First-principles data

vacuum-separated ZrO2 (111) slab containing 5 cation layers and constructed from the monoclinic structure (space group P21/c), H2O adsorbed on both faces, 1 per 49 Å² on each by one-shot HSE06 on r2SCAN+rVV10 orbitals and geometries (remark: the same calculation in r2SCAN+rVV10 missed its lab check) -> surface energy per unit area (mean of both faces, relative to the crystal and free H2O at 0 K) 0.8 J m⁻², [E(slab + n H2O) − E(bare slab) − n E(H2O)]/n -1.430 eV
a free-standing (010) film of 8 cation layers cut from monoclinic (P21/c) Hf0.5Zr0.5O2, Hf and Zr in alternate planes, bare by HSE06 on r2SCAN+rVV10 geometries (remark: not checked against measurements) -> surface energy per unit area (mean of both faces) 1.4 J m⁻², total energy relative to the bulk m-phase (P21/c) 285.5 meV per cation, absolute vacuum-level difference between the two surfaces 0.04 eV
isolated slab with 6 metal-atom layers built from bulk ferroelectric Pca21 HfO2 in the (011) orientation, c-axis polarization, 37 Å² cell, 3 H2O added to each surface, 1 H⁺ relocated from the positively poled to the negatively poled surface by LDA on r2SCAN+rVV10 geometries (remark: not checked against measurements) -> surface energy per unit area (mean of both faces, relative to the crystal and free H2O at 0 K) -0.5 J m⁻², total energy referenced to the bulk monoclinic (P21/c) crystal and isolated H2O molecules at T = 0 K -147.8 meV per cation, E_rel of the parent crystal (reference: bulk monoclinic P21/c) 48.6 meV per cation, ΔE_ads per cell for H2O on the clean film (negative for exothermic adsorption) -12.049 eV